{"formula": "amorphous SiO2 with 4.1 OH per nm²", "case": "reaction O-[C4H12NSi]* + Zr(NMe2)4 → O-Zr(NMe2)3* + [C4H12NSi]NMe2 (Zr(NMe2)4 = tetrakis(dimethylamido)zirconium) at a full inhibitor layer of bis(dimethylamino)dimethylsilane (bound by SiMe2(NMe2)2 + H* → SiC4H12N* + C2H7N; 2.1 per nm²), less one molecule per cell,, 1.45 nm² cell", "xc": "ωB97M-V//r²SCAN+rVV10", "remark": "not checked against measurements; one patch of a glass that a learned potential made; the reference layer relaxed to a lower form; the slab has a lower form", "ΔE‡ relative to the separated reactants [eV]": 0.36, "Ea from the adsorbed state [eV]": 1.26, "energy change of reaction from isolated reactants to adsorbed products [eV]": -1.21, "ΔE, separated reactants → separated products [eV]": -0.47}
{"formula": "bare Ru(0001)", "case": "reaction HfCp(NMe2)3 → C11H22HfN3* + H* (by C-H scission; HfCp(NMe2)3 = (cyclopentadienyl)tris(dimethylamido)hafnium) at a full inhibitor layer of hexafluoroacetylacetone (enol) (bound by Hhfac → C5HO2F6* + ½ H2; 2.5 per nm²), 1.57 nm² cell", "xc": "rev-vdW-DF2//r²SCAN+rVV10", "remark": "not checked against measurements; an unconfirmed saddle; the inhibitors move aside, over an unknown barrier", "ΔE‡ relative to the separated reactants [eV]": 0.10, "Ea from the adsorbed state [eV]": 0.80, "ETS(inhibited) − ETS(uninhibited), each at its best site [eV]": 2.43}